Simulation summary

transition-state theory on optB88-vdW//r2SCAN+rVV10 predicts that bis(ethylcyclopentadienyl)ruthenium adsorbed on a full inhibitor layer of pyridine (bound by pyridine → C5H4N* + ½ H2; 4.7 per nm²), less one molecule per cell, on clean W(110) (cell footprint 1.48 nm², gas pressure set to 10 Pa) (remark: not checked against measurements; with estimated vibrations) has a log10 of the equilibrium fractional coverage by the intact molecule at 250 °C, ignoring reactions of -4.0.
rev-vdW-DF2 predicts that AlH(CH2CHCH2) adsorbed on Al/Co-terminated CoAl(110) has a maximum C-C bond length within the adsorbate of 1.44 Å, an Al-C bond length of the adsorbed species of 2.07 Å and an Al-H bond length of the adsorbed species of 1.93 Å.
scalar-relativistic r2SCAN gives a free pair of neutral copper and selenium atoms (lowest state found, E(AB) − E(A) − E(B)) (remark: not checked against measurements) a pair potential V(r) at r = 1.2 Å of 35.74 eV, a pair potential V(r) at r = 1.3 Å of 21.18 eV, a pair potential V(r) at r = 1.4 Å of 11.93 eV, a pair potential V(r) at r = 1.5 Å of 6.011 eV, a pair potential V(r) at r = 1.6 Å of 2.231 eV and a pair potential V(r) at r = 1.8 Å of -1.575 eV.
optB88-vdW//r2SCAN+rVV10 gives the reaction Mo(CO)6 → Mo(CO)6* (between the inhibitors) at a full inhibitor layer of pyridine (bound by pyridine → C5H4N* + ½ H2; 4.6 per nm²), less one molecule per cell, on clean Mo(110) (slab cell with a surface area of 1.54 nm²) (remark: not checked against measurements; the top may be a constrained point on the way into the layer) an apparent activation energy relative to the separated reactants of -0.22 eV.
transition-state theory on PBE0-D3(BJ) with Lindemann falloff gives the gas-phase reaction Al(CH3CH(CH2)CH3)2(MeCp) → Al(CH3CH(CH2)CH3)(MeCp)(CH3) + CH3CHCH2 (remark: the same calculation in ωB97M-V missed its lab check on main-group rates; a bond opens before this saddle, over an unknown barrier) a common logarithm of an upper bound to k in s⁻¹ at 300 °C, N2 bath gas at 100 Pa of -2.9.
r2SCAN+rVV10 predicts that the band of the bend of OH bonded to Si (mixed with the Si-O stretch of OH bonded to Si; motion of the slab's own bonds; the lower in wavenumber of 2 such; one mode per cell) at the reacting site before the step O-H* + SiMe3Cl → O-SiMe2Cl* + CH4 on amorphous SiO2 with a surface OH density of 4.1 nm⁻² (A_cell = 1.5 nm²) (remark: such values missed their lab check in r2SCAN+rVV10; one small patch, and a learned potential made the glass; less sure, as it couples to atoms that were held) has a harmonic vibrational wavenumber ν̃ of 830 cm^-1.
LAK predicts that orthorhombic Pd3Pb2As (Cmc21, #36) (r2SCAN-optimized geometry, lattice parameters a > b > c) has a Sharvin conductance per unit area through the (001) plane of 0.320 ×10¹⁵ S/m², a Sharvin conductance per unit area through the (100) plane of 0.290 ×10¹⁵ S/m², a Sharvin conductance per unit area through the (010) plane of 0.300 ×10¹⁵ S/m², a Sharvin conductance per unit area through the (110) plane of 0.313 ×10¹⁵ S/m², a Sharvin conductance per unit area through the (101) plane of 0.316 ×10¹⁵ S/m² and a Sharvin conductance per unit area through the (011) plane of 0.321 ×10¹⁵ S/m².
B2GP-PLYP-D3(BJ)//ωB97X-D3(BJ) gives gaseous RhCl⁺ (quartet, cation of: rhodium monochloride) (remark: the doublet is spin-contaminated, so the true gap may differ much) an E_el(doublet) − E_el(quartet) of 0.43 eV.
PBEsol on r2SCAN geometries gives Mo impurity in hexagonal TaSi2 (P6222, #180) (chemical potentials bounded by the elemental phases or spontaneous vacancy formation, competing compounds not considered) (remark: not checked against measurements) a Q_int (equilibrium, Ta-rich, from the most stable site) of 6.03 eV and a Q_int (equilibrium, Si-rich, from the most stable site) of 7.78 eV.
hybrid DFT (HSE06) predicts that the point defect Ru_i in α-As2Se3 has a d_min(Ru–Se), q = +2 of 2.50 Å, a d_min(Ru–Se), q = +1 of 2.48 Å, a d_min(Ru–Se), q = 0 of 2.34 Å and a d_min(Ru–As), q = -2 of 2.32 Å.
HSE06 on r2SCAN+rVV10 geometries gives O-deficient, Sr-doped monoclinic ZrO2 (P21/c), 3.12% of cation sites holding Sr and 1.56% of O sites empty for charge neutrality (on a (001) polar-phase template at -2% epitaxial strain, in its own energetically favored orientation, one Zr31SrO63 quasirandom configuration) (remark: not checked against measurements) a theoretical bandgap (counting any defect levels) of 5.29 eV.
PBEsol on r2SCAN geometries predicts that Ta substituting for Al at the (112) antiphase boundary in cubic RuAl (Pm-3m, #221) (R = 1/2[11-1], after in-plane sliding away from the ideal structure) (remark: not checked against measurements; may be too low, as whole planes slid) has a ΔE_seg (site adjacent to the fault plane, nearest position, negative = segregation favored) of 0.457 eV and a segregation energy at the lowest-energy site near the fault (negative = bound) of 0.237 eV.
rev-vdW-DF2//r2SCAN+rVV10 predicts that tricarbonyl(trimethylenemethane)ruthenium adsorbed on a full inhibitor layer of trimethylamine (bound by NMe3 → C3H8N* + ½ H2; 3.2 per nm²) on clean Ru(0001) (slab cell with a surface area of 1.57 nm²) (remark: not checked against measurements; it binds more strongly between the inhibitors) has a molecular adsorption energy (negative if bound) of -0.58 eV.
r2SCAN+rVV10 gives a free-standing (001) slab of polar orthorhombic (Pca21) HfO2 with 6 cation layers (polar direction [001], 1×2 periodicity, 2 each of OH⁻/H⁺ adsorbed on the positive/negative surface, 1 Hf-site Ba and 1 V_O, all per 52 Å² cell, dopants in the film's center) (remark: not checked against measurements; the doped film is only metastable; includes a lasting rearrangement of the host; sensitive to the arrangement of H; its sign can depend on which middle layer the dopants took) a Δ[E_vac(+P face) − E_vac(−P face)] on doping of -0.47 eV.
r2SCAN+rVV10 gives a shorted capacitor of polar (Pca21) Hf0.5Zr0.5O2 (001) between IrAl(110) electrodes (8 cation planes thick, ordered alloy, CsCl-type IrAl strained to fit the film, abrupt single-domain model, polarization counted from cubic fluorite, at the interface that the polarization points away from) (remark: not checked against measurements) an interfacial O–Al contact density (O in the film, Al in the electrode) of 7.6 per nm², a d_min(O_film–Al_electrode) of 1.75 Å, an average O(film)–Al(electrode) bond length of 1.80 Å, an interfacial O–Ir contact density (O in the film, Ir in the electrode) of 6.3 per nm², a d_min(O_film–Ir_electrode) of 2.15 Å and an average O(film)–Ir(electrode) bond length of 2.18 Å.
r2SCAN+rVV10 gives a substrate-free HfO2 film 12 cation layers thick, cut parallel to the (110) plane of the monoclinic P21/c crystal (before adsorption) (remark: this method missed its lab check) a percentage change from bulk in the separation of cation layers 1 and 2 (labelled from the surface inwards, mean of upper and lower faces) of -16.2 %, a percentage change from bulk in the separation of cation layers 2 and 3 (labelled from the surface inwards, mean of upper and lower faces) of 7.0 %, a percentage change from bulk in the separation of cation layers 3 and 4 (labelled from the surface inwards, mean of upper and lower faces) of -4.2 %, a percentage change from bulk in the separation of cation layers 4 and 5 (labelled from the surface inwards, mean of upper and lower faces) of 1.5 %, a percentage change from bulk in the separation of cation layers 5 and 6 (labelled from the surface inwards, mean of upper and lower faces) of -1.0 % and a percentage change from bulk in the separation of cation layers 6 and 7 (labelled from the surface inwards, mean of upper and lower faces) of 0.6 %.
DFT (r2SCAN) gives Li2CuP (P63/mmc) (r2SCAN structure) a Sharvin conductance per unit area through the (0001) plane of 0.0743 ×10¹⁵ S/m², a Sharvin conductance per unit area through the (10-10) plane of 0.185 ×10¹⁵ S/m², a Sharvin conductance per unit area through the (11-20) plane of 0.186 ×10¹⁵ S/m² and a Sharvin conductance per unit area through the (10-11) plane of 0.174 ×10¹⁵ S/m².
HSE06 ΔSCF on r2SCAN geometries predicts that a Ga atom (neighbours O at 1.90, 1.92, 2.04 and 2.05 Å; H at 1.55 Å; nearest metal In at 2.93 Å; 1.55 Å from the defect) at interstitial H (charge -1; as H on metal; nearest metals Ga at 1.5 Å, Zn at 2.7 Å, Ga at 2.8 Å, Ga at 3.0 Å and In at 3.0 Å) in amorphous InGaZnO4 of low density (5.24 g/cm³) (remark: not checked against measurements; a learned potential made the glass; usually not the lowest form at this charge; without the cell's charged background, about 0.2 eV higher per unit of positive charge) has a Ga 2p core-level shift (CLS) from the mean Ga binding energy in the pristine film of 0.07 eV.
DFT (r2SCAN) predicts that F on O's site in amorphous In-Zn oxide (In:Zn = 1:3) (charge -1, as a fluoride ion, with two electrons trapped near it, with F bonded to Zn at 2.00 Å, Zn at 2.07 Å, Zn at 2.29 Å, In at 2.59 Å) (remark: a learned potential made the glass; in a larger cell the conduction band may take its electrons) has a highest harmonic frequency from a partial Hessian of the defect atoms only of 390 cm^-1 and a q_Bader of that F of -0.82 e.
RPBE//PBE0-D3(BJ) predicts that the gas-phase reaction Al(N(CH3)2)2(EtCp) → Al(cyclo[C(CH2)CHCHCHCH])(N(CH3)2)2 + CH3 (remark: not checked against measurements) has a ΔH_298K of reaction of 248.5 kJ/mol.
LAK on r2SCAN geometries predicts that an In atom (bonded to 5 O; 3.55 Å from the defect) at an O vacancy holding two H (charge +2; as one H on metal and a hydroxyl; the missing O was bonded to 2 In, 1 Ga and 1 Zn; nearest metals In at 1.6 Å, Ga at 2.4 Å, In at 2.5 Å, Zn at 2.8 Å and In at 3.7 Å) in amorphous In-Ga-Zn-O (In:Ga:Zn = 4:1:1) (remark: such values missed their lab check, which had only other elements; a learned potential made the glass) has a ¹¹⁵In quadrupole coupling C_Q (eQV_zz/h) of 143 MHz.
DD-PBE0 on r2SCAN geometries predicts that an K atom dissolved interstitially in amorphous SrTiO3 (in charge state +1, mean value across supercells) (remark: not checked against measurements; a learned potential made the glass; a lower path may be missing) has a migration barrier over 10 Å from the lowest-energy site of 2.12 eV.
scalar-relativistic CCSD(T) gives an isolated pair of neutral Na and Ir atoms (lowest electronic state found, relative to the separate atoms) (remark: not checked against measurements; lacks spin-orbit coupling, which matters here) a pair potential V(r) at r = 0.9 Å of 156.2 eV, a pair potential V(r) at r = 1 Å of 98.50 eV, a pair potential V(r) at r = 1.1 Å of 61.75 eV, a pair potential V(r) at r = 1.2 Å of 38.62 eV, a pair potential V(r) at r = 1.3 Å of 24.26 eV and a pair potential V(r) at r = 1.4 Å of 15.44 eV.
PBE0-D3(BJ)/SMD//B3LYP-D4 with no outer waters gives the aqueous conversion of [Co(C2H4NO2)(H2O)4]²⁺ (octahedral, singlet, ligand bound by 1 amine N and 1 carboxyl O) to [Co(C2H4NO2)(H2O)5]²⁺ (octahedral, quintet, ligand bound by 1 carboxyl O) (balanced by liquid water; ligand, in any protonation state: glycinate) (remark: not checked against measurements) a ΔG⦵ at 25 °C of 18.5 kJ/mol.
rev-vdW-DF2//r2SCAN+rVV10 predicts that the etch step *Ga + *OH + HCl(g) + H2O(g) → *Ga-Cl + H2O(g) + H2O(g) (HCl turning OH into H2O, with H2O as the proton's relay) on (10-10)-oriented GaN with one Ga–OH bond per surface Ga and one N–H bond per surface N (0.99 nm² slab model) (remark: not checked against measurements) has a pre-reaction coadsorption energy of the two molecules (negative values indicate binding) of -1.01 eV, a relative energy of the separated products (separated reactants = 0) of -0.54 eV, a reaction energy from separated reactants to adsorbed products of -1.35 eV and a desorption energy E_des of both gas-phase products of 0.80 eV.
r2SCAN + defect scattering theory gives the point defect C_i in orthorhombic Al2Ti (Cmmm, #65) (axes labelled so that a is shorter than b) (remark: not checked against measurements) an orientationally averaged specific residual resistivity (dilute limit) of 13.2 μΩ cm per at.%, a Δρ_0,a/c in the dilute limit of 10.5 μΩ cm per at.%, a b-axis residual resistivity per atomic percent in the dilute limit of 13.0 μΩ cm per at.% and a Δρ_0,c per at.% in the dilute limit of 16.1 μΩ cm per at.%.
PBE0-D3(BJ) gives the gas-phase reaction Sc(MeCp)3 + H2O → Sc(MeCp)2(OH) + MeCpH (remark: not checked against measurements; the reactants first form a complex; the barrier from the reactants' complex may be much higher) a single-step enthalpy barrier at 298 K from separated reactants of -27.2 kJ/mol and a ΔS‡ (298 K, 1 bar), one step, relative to separated reactants of -147 J/(mol K).
PW6B95-D3(BJ)//ωB97X-D3(BJ) gives gas-phase ligand exchange between TiF4 and BCl3 to form TiClF3 and BCl2F (remark: not checked against measurements) a 298 K reaction enthalpy of -35.6 kJ/mol.
DFT (r2SCAN) gives a Hf atom (bonded to 7 O at 2.02 to 2.54 Å; 3.4 Å into the amorphous HfO2 from the electrode's outer plane) in a stack of metal-insulator-metal stack (amorphous HfO2, TiN(001) electrodes, O excess of 5.2 atoms/nm²) (remark: one small model of the interface; the stack has a lower, rebuilt form) a Bader charge on Hf in the ground state of 2.71 e and a core-hole-induced increase in on-site electron occupation for bands within about 1 eV of E_F of 0.14.
r2SCAN-D4//PBE0-D3(BJ) predicts that gaseous Ru(PF3)4 has an E(S = 1) − E(S = 0) of 32.3 kJ/mol.
harmonic transition-state theory on rev-vdW-DF2 predicts that the loss of SiI2 from cyclo[CH(SiI2)CHCHCHCH](a) to give Cp(a) + SiI2(a) on δ-phase Ni2Si (Ni-terminated (100) surface, cell edges b < a < c) (remark: this method missed its lab check on barriers) has a log10 k_fwd (s⁻¹) at 200 °C of -0.2, a log10 k_fwd (s⁻¹) at 300 °C of 2.4 and a log10 k_fwd (s⁻¹) at 400 °C of 4.2.
PBE0-D3(BJ) on r2SCAN+rVV10 geometries predicts that the reaction Si-N + HF → Si-F + H-N of one molecule with one Si-N bond in a-SiBCN containing 8 at.% H (Si28B24N54C8H10 cell) (one typical site with d(Si–N) = 1.74 Å, CN(attacked Si) = 4 N, CN(leaving N) = 1 B + 2 Si, angles at N = 116° and 121° to this bond) (remark: the glass is a bond-switching model; this glass's gap and easiest reactions may be those of defects; the attacked bond doesn't fully break) has a theoretical Γ-point band gap of the cell at the transition state of 4.21 eV and a theoretical Γ-point electronic gap of the cell in the reaction's final state of 4.15 eV.